We ran DFT-PBEsol on Sc₂Y₃AlN₆ (Cmmm) and found that its bulk modulus B0 is 186 GPa. When zinc-blende SiGe (F-43m) (+2.4% uniaxial strain along [001]) is calculated with DD-RSH-CAM, the calculated minimum direct band gap is 2.171 eV.